{"formula": "Ni₃AuIn₅Sn₃", "sg": "Cm", "xc": "HSE03", "calculated bandgap energy [eV]": 0.00}
{"formula": "Ge3SiC6", "sg": "R3m", "xc": "r²SCAN+rVV10", "unit cell dimension a [Å]": 2.857, "cell parameter along the c axis [Å]": 45.85, "volumetric mass density [g/cm^3]": 4.888, "mean nearest-neighbour distance [Å]": 1.759}
{"formula": "SrMgGe₄", "sg": "P6/mmm", "xc": "PBEsol", "remark": "without LO-TO splitting", "highest Γ-point phonon frequency [1/cm]": 222}
{"formula": "Ba₂In", "sg": "P6̄2m", "xc": "PBEsol", "V/N [Å³ per atom]": 43.0}
{"formula": "TiCu3", "sg": "Pm-3m", "xc": "SCAN", "remark": "doubtful: the cell isn't fully relaxed", "formation energy [eV per atom]": 0.08}
{"formula": "CrCoFe₆", "sg": "I4/mmm", "xc": "PBEsol", "remark": "doubtful", "arithmetic mean of the Voigt and Reuss shear moduli [GPa]": 93.80, "Young's modulus E in the Hill approximation [GPa]": 246.3, "Poisson's ratio (Voigt–Reuss–Hill average)": 0.313, "longitudinal sound velocity v_l (polycrystalline) [km/s]": 6.371, "polycrystalline transverse sound velocity [km/s]": 3.323, "Debye temperature from elastic wave velocities [K]": 499.3}
{"formula": "cadmium selenide (CdSe)", "sg": "R3̄m", "case": "same cell size and shape as CdTe", "xc": "M06-SX", "conduction-band effective mass [m_0]": 0.13, "experimental value": "unstrained CdSe (phase not stated): electron mass = 0.13 m_e (4 K)"}
{"formula": "V₂Ir", "sg": "I4/mmm", "xc": "r²SCAN", "elastic stiffness c13 [GPa]": 180.0, "elastic stiffness c33 [GPa]": 421.3, "elastic stiffness c44 [GPa]": 103.3, "Poisson's ratio (Voigt–Reuss–Hill average)": 0.334, "longitudinal sound velocity v_l (polycrystalline) [km/s]": 5.681, "polycrystalline transverse sound velocity [km/s]": 2.837}
{"formula": "La₃SnN₂", "sg": "I4/mmm", "xc": "MACE-MPA-0 (machine-learned potential)", "V/N [Å³ per atom]": 24.4}
{"formula": "carbon tetraiodide (CI₄)", "sg": "I4̄2m", "xc": "N12-SX", "calculated bandgap energy [eV]": 1.95}
{"formula": "GaCoF₆", "sg": "R3̄", "xc": "r²SCAN", "volumetric mass density [g/cm^3]": 4.324, "mean nearest-neighbour distance [Å]": 1.893, "unit cell dimension a [Å]": 4.945, "cell parameter along the c axis [Å]": 13.20, "mean distance d_avg of the 6 nearest atoms from the Ga site [Å]": 1.890}
{"formula": "La6GeTe3S2", "sg": "C2/m", "case": "+2.4% uniaxial strain along [010]", "xc": "PBEsol", "V/N [Å³ per atom]": 29.6}
{"formula": "HfTaW₂Ge₂", "sg": "P4mm", "xc": "PET-OMAD-S (machine-learned potential)", "remark": "without LO-TO splitting", "highest Γ-point phonon frequency [1/cm]": 249}
{"formula": "AlVNb₂O₈", "sg": "Cm", "case": "ferromagnetic configuration", "xc": "HSE06", "calculated bandgap energy [eV]": 2.65}
{"formula": "C10H10F6BrN2P", "sg": "C2/m", "xc": "rVV10", "V/N [Å³ per atom]": 11.6}
{"formula": "GdAgOSe", "sg": "P4/nmm", "xc": "PBEsol+SOC", "magnetization M [Bohr magnetons per atom]": 1.74}
{"formula": "Cd₂ZnSe₂Te", "sg": "I4̄m2", "xc": "AM05", "wavenumber of the lowest-lying optical phonon at the Brillouin zone centre (negative if imaginary) [1/cm]": 23.63}
{"formula": "Nb₅B₆", "sg": "Cmmm", "case": "+0.5% biaxial strain parallel to (001)", "xc": "PBEsol", "V/N [Å³ per atom]": 10.7}
{"formula": "Heusler ZrCo₂Sn", "xc": "PET-OMat-S (machine-learned potential)", "formation energy [eV per atom]": -0.40}
{"formula": "CrMnSb₂O₈", "sg": "Cmmm", "case": "sheared by +2.25% between the [010] and [100] axes", "xc": "AM05", "magnetization M [Bohr magnetons per atom]": 0.58}
{"formula": "Pt₃PdS₈", "sg": "R3̄m", "xc": "r²SCAN+D3(BJ)", "V/N [Å³ per atom]": 19.6}
{"formula": "KBe₄As₃", "sg": "P4/mmm", "xc": "PBEsol+D3", "formation energy [eV per atom]": -0.25}
{"formula": "ZnPb₃S₄", "sg": "R3̄m", "xc": "PBEsol", "formation energy [eV per atom]": -0.50}
{"formula": "Sr₃Zn", "sg": "P4/mmm", "case": "+3% biaxial strain parallel to (001)", "xc": "r²SCAN", "calculated bandgap energy [eV]": 0.00}
{"formula": "AgCu₃Au₃", "sg": "I4mm", "xc": "MACE-MPA-0 (machine-learned potential)", "arithmetic mean of the Voigt and Reuss shear moduli [GPa]": 24.75, "Young's modulus E in the Hill approximation [GPa]": 69.50, "elastic stiffness c11 [GPa]": 147.1, "elastic stiffness c12 [GPa]": 97.36, "elastic stiffness c13 [GPa]": 117.0, "elastic stiffness c33 [GPa]": 125.8}
{"formula": "Zr₂PbB", "sg": "R3̄m", "case": "same cell size and shape as Zr₂GaB", "xc": "PBEsol+SOC", "remark": "doubtful", "Fermi-surface average of v_F [10⁵ m/s]": 4.674}
{"formula": "Hg₆TeS₃Se₂", "case": "two-dimensional structure, biaxial strain ε_∥ = +2.4%", "xc": "SCAN", "calculated lowest direct bandgap [eV]": 0.530}
{"formula": "V2TaIr9", "sg": "P4/mmm", "xc": "PBEsol", "formation energy [eV per atom]": -0.55}
{"formula": "α-tungsten hexachloride", "case": "sheared by +6.75% between the [11̄00] and [112̄0] axes", "xc": "r²SCAN+D3(BJ)", "remark": "doubtful", "conduction-band effective mass [m_0]": 1.30}
{"formula": "KNbO3", "sg": "P4mm", "case": "+3.6% shear strain between [110] and [001]", "xc": "WC", "remark": "doubtful: the cells may differ in a second way, such as a distortion that only some of them made, so their differences needn't come from the stated change", "conduction-band effective mass [m_0]": 0.53}
{"formula": "ordered Zr₁.₅Ti₀.₅NbGe₂", "sg": "Amm2", "xc": "r²SCAN", "V/N [Å³ per atom]": 18.0}
{"formula": "Zn₂PN₃", "sg": "Cmce", "xc": "optPBE-vdW", "m_h* (harmonic average over directions) [m_0]": 1.223}